Compound & Symmetry & System & Functional & net magnetic moment μ [Bohr magnetons per atom] \\
\hline
epsilon-Fe₃Ge(101̄1) slab & - & 9.0 Å thin film & r²SCAN & 2.02 \\
Pb₃Mn₄Sc₄Si & I4mm & - & r²SCAN & 1.27 \\
In₆Co₄Ca(001) slab & I4̄2m & 9.5 Å thin film & PBEsol & 0.28 \\
CrCa₃N₃(001) slab & Cmcm & 7.5 Å thin film & HSE06 & 0.14 \\